First-principles data

Task: estimate the HSE06 result for Ti3Ge2O10 (space group Cmm2).
Answer: computed smallest direct band-gap energy E_g,dir 3.20 eV, computed fundamental gap including spin–orbit effects 3.20 eV, mass density 5.02 g/cm^3 and energy above the convex hull of competing phases 45 meV/atom

Task: estimate the HSEsol result for orthorhombic Tc3GaAl2Si3 (space group Pmmn, #59).
Answer: computed smallest direct band-gap energy E_g,dir 1.49 eV, computed fundamental gap including spin–orbit effects 1.30 eV, mass density 7.08 g/cm^3 and energy above the convex hull of competing phases -5 meV/atom

Task: estimate the HSE06 result for cubic ordered CdTe0.75Se0.25 (space group P-43m, #215).
Answer: computed smallest direct band-gap energy E_g,dir 1.44 eV

Q: What does HSE06 give for tetragonal YBiZrO4Cl2 (space group I4mm, #107)?
A: The computed smallest direct band-gap energy E_g,dir is 4.67 eV.